Computed values

SrCrOsO6 (space group P312) | r2SCAN | electron DOS effective mass: 2.9 m_0 | N$_{C}$ (300 K): 1.2e+20 cm^-3 | E(next same-spin CB) − E(lowest CB): 0.00 eV | hole effective mass m$_{h}$*: 1.2 m_0 | valence-band density-of-states effective mass: 3.2 m_0 | hole effective density of states (Nv) at 300 K: 1.5e+20 cm^-3